Simulation summary

- B1 Cu2 Pt6 (space group No. 189): r2SCAN ΔHf -0.10 eV/atom
- AsS3 (space group C2): r2SCAN+rVV10 net spin moment 0.00 μB/atom
- Sn2Se3 (space group Pnma): r2SCAN+rVV10 volumetric mass density 5.64 g cm⁻³, decomposition energy ΔEd (compound minus competing phases) 32 meV atom⁻¹, cohesive energy (E_coh) 3.43 eV/atom
- B8 Cu16 Ga6 S32 Zn1 Zr1 (space group No. 1): r2SCANh ΔHf -0.62 eV/atom
- W3Mo3Te8 (space group R3): r2SCAN+rVV10 volumetric mass density 8.60 g cm⁻³, decomposition energy ΔEd (compound minus competing phases) 46 meV atom⁻¹, cohesive energy (E_coh) 4.69 eV/atom, total DOS at the Fermi energy 0.34 per eV per atom
- I2 Mg2 S1 (space group No. 164): HSE06 calculated direct gap Eg^dir 3.59 eV
- Al1 Co3 O6 (space group No. 146): r2SCAN bulk modulus B 272 GPa
- Ir3 Ru1 Sn8 (space group No. 221): r2SCAN volumetric mass density 10.50 g cm⁻³, decomposition energy ΔEd (compound minus competing phases) 37 meV atom⁻¹, cohesive energy (E_coh) 4.71 eV/atom, total DOS at the Fermi energy 0.47 per eV per atom
- Ba1 Si1 Zn1 (space group No. 187): r2SCAN G 35 GPa, Young's modulus E 84 GPa
- Cs3 Te4 V1 (space group No. 62): r2SCAN+rVV10 absolute ratio of negative- to positive-Grüneisen mode contributions to thermal expansion at 300 K, calculated with r²SCAN 0.00 %
- Fe1 Ga2 Mn1(110) (space group No. 123): r2SCAN WF 4.07 eV
- Al1 Co6 Ti1(111) (space group No. 225): r2SCAN γ_surf 2.24 J/m^2